First-principles data

A neutral vacancy on the Si sublattice (V(Si)) in cobalt disilicide (CoSi2) [Fm-3m] (Si chemical potential set to that of the pure element) was studied in r2SCAN+rVV10 on rescaled r2SCAN geometries (remark: not checked against measurements), where its ΔEf equals 2.45 eV.